Calculated properties

Compound; Space group; Method; N(E) within ~0.4 eV of E_F [states/eV per atom]
rhombohedral MgY2; R32; r²SCAN+rVV10; 1.215